Computed values

formula, symmetry, functional, result
Sc2AgGa2, C2/m, r2SCAN, number of 3d electrons per scandium atom in filled states 1.7; Sc 3d-band center vs. E_F (occupied states) -1.55 eV; number of 4d electrons per silver atom in filled states 9.7; Ag 4d-band center vs. E_F (occupied states) -5.50 eV; number of 4s electrons per gallium atom in filled states 1.2; Ga 4s-band center vs. E_F (occupied states) -6.57 eV
C8H20Cl4MoO2, P21/c, r2SCAN+rVV10, Mo-site V_zz -14.5 ×10²¹ V/m²; asymmetry parameter η of the Mo EFG tensor 0.46; magnitude of C_Q(Mo) 7.72 MHz; position of the highest-frequency peak in the molybdenum NQR spectrum 2.23 MHz; O-site V_zz -16.7 ×10²¹ V/m²; asymmetry parameter η of the O EFG tensor 0.61
TiCo6Al, P4/mmm, r2SCAN, formation energy from the elements -0.16 eV atom⁻¹
ScCu2Ga3, Immm, r2SCAN, bulk resistivity times mean free path along the axis where the product is largest 23.6 ×10⁻¹⁶ Ω m²
La6Si2PBr3, C2/m, r2SCAN+rVV10, ε_1 at 633 nm 3.8; imaginary relative permittivity (2nk) at 633 nm 4.9
SrPtSbO6, P312, r2SCAN, net magnetization 0.11 μ_B/atom
Mn3CrSe8, R-3m, r2SCAN with spin–orbit coupling, MCA constant 0.42 MJ/m³; magnetic anisotropy ΔE 0.17 meV per magnetic atom; anisotropy field B_a 2.1 T; magnetic hardness parameter κ 1.43; theoretical limit of the magnetic energy product (BH)_max 52 kJ/m³; spin contribution to the magnetization 0.51 T
Ra(OH)2·H2O, Pmc21, r2SCAN+rVV10 shifted to the HSE06 gap, static refractive index n(0) 1.65; ε_∞ 2.72; 589 nm refractive index 1.66; Δn(λ → ∞) 0.033; Δn at 589 nm 0.036; constringence 63
RbBa2IO6, R-3, r2SCAN, magnitude of C_Q(Ba) 39.2 MHz; position of the highest-frequency peak in the barium NQR spectrum 19.6 MHz; I-site V_zz -0.123 ×10²¹ V/m²; asymmetry parameter η of the I EFG tensor 0.00; magnitude of C_Q(I) 2.05 MHz; position of the highest-frequency peak in the iodine NQR spectrum 0.615 MHz
KSn2MoF8, P-1, r2SCAN+U shifted to the HSE06 gap, "n (λ = 589 nm, E at 32° to a) 1.71; index of refraction at 34° to the b-axis for a wavelength of 589 nm 1.76; refractive index at 589 nm for light polarized nearly perpendicular to the ab plane 2.00"
Y2MnSn2, C2/m, r2SCAN, largest on-site spin moment (sphere-integrated) 3.87 μ_B
MnNiIr6, P4/mmm, r2SCAN, computed E_g (with SOC) 0.00 eV
Ti2Ir2Sn, P4/mbm, r2SCAN, dip position in the reflection spectrum 650 nm; reflectivity at the dip 54 %
PtAuSn4, P4/mmm, r2SCAN, imaginary part of the interband dielectric function at 0.5 eV 76; imaginary part of the interband dielectric function at 0.75 eV 37; imaginary part of the interband dielectric function at 1 eV 32; imaginary part of the interband dielectric function at 1.25 eV 33; imaginary part of the interband dielectric function at 1.5 eV 31; imaginary part of the interband dielectric function at 2 eV 22
BaAgHgF6, P1, r2SCAN shifted to the HSE06 gap, static refractive index n(0) 1.61; ε_∞ 2.58; 589 nm refractive index 1.63; Δn(λ → ∞) 0.135; Δn at 589 nm 0.155; constringence 30
BaIn2Te2Se2, Cccm, r2SCAN+rVV10, E(VB) − E(VB−1) 0.09 eV
C3H10BF4N, P21/m, r2SCAN+rVV10, effective electron mass in the b direction 0.91 m_e; electron effective mass at 6° from [101] 0.94 m_e; effective electron mass at 21° to the a direction 1.6 m_e
Au3Bi2Sb2, C2/m, r2SCAN+rVV10, volume-normalized absorption cross section of a small nanosphere in water (400–700 nm) 14 μm²/μm³; volume-normalized absorption cross section of a small nanosphere in water (700–1350 nm) 3.2 μm²/μm³
Hf2Pd2Ge, P4/mbm, r2SCAN, mean Bader atomic volume of hafnium 13.9 Å³; mean Bader atomic volume of palladium 20.5 Å³; mean Bader atomic volume of germanium 21.5 Å³
RbNaAl2Si2, P4mm, r2SCAN, number of 4p electrons per rubidium atom in filled states 6.0; Rb 4p-band center vs. E_F (occupied states) -12.57 eV; number of 3p electrons per aluminum atom in filled states 2.0; Al 3p-band center vs. E_F (occupied states) -4.69 eV; number of 3p electrons per silicon atom in filled states 3.4; Si 3p-band center vs. E_F (occupied states) -2.39 eV
MnFeGe, P-62m, r2SCAN, μ_Mn 3.32 μ_B; μ_Fe 2.14 μ_B
Sc2PtAuGa4, Amm2, r2SCAN, bulk resistivity times mean free path along the axis where the product is largest 42.8 ×10⁻¹⁶ Ω m²
Zr2Ru3In, P4/mmm, r2SCAN, magnitude of C_Q(In) 102 MHz; position of the highest-frequency peak in the indium NQR spectrum 17.0 MHz
Y6MgCu2, Immm, r2SCAN, μ_0M 0.031 T; DOS spin polarization at E_F -1 %
RbLaO2, P63/mmc, r2SCAN, mean Bader atomic volume of rubidium 25.4 Å³; mean Bader atomic volume of lanthanum 19.5 Å³; mean Bader atomic volume of oxygen 17.1 Å³
Y2MgSe3, I4/mmm, r2SCAN, shear modulus 46.7 GPa; elastic modulus (E) 116 GPa; ν 0.25; calculated density 5.29 g/cm3; incompressibility K 76.3 GPa; A^U 0.77
CuMn5Te8, F-43m, r2SCAN+rVV10, unscreened plasma frequency 2.80 eV; Fermi velocity v_F (rms) 4.62 ×10⁵ m/s; figure of merit ρ_0λ 30.5 ×10⁻¹⁶ Ω m²; charge-current spin polarization P_j 100 %
LaCuGeN, P4/nmm, r2SCAN, shortest Ge–N bond length 1.90 Å; shortest Cu–Ge bond length 2.39 Å; shortest La–N bond length 2.40 Å
La4ScTe5, I4/mmm, r2SCAN+rVV10, formation energy from the elements -1.69 eV atom⁻¹
Sr5Ga, P4/mmm, r2SCAN, unscreened plasma frequency 1.96 eV; Fermi velocity v_F (rms) 4.92 ×10⁵ m/s; figure of merit ρ_0λ 73.1 ×10⁻¹⁶ Ω m²; plasma frequency along the direction where it is lowest 0.08 eV; maximum plasma energy ħω_p 2.40 eV; best-axis ρλ 48.8 ×10⁻¹⁶ Ω m²
CsK2B4PO10, P-1, r2SCAN, formation energy from the elements -2.56 eV atom⁻¹
Ni4CuSi, C2/m, r2SCAN, density of states at the Fermi level 0.61 per eV per atom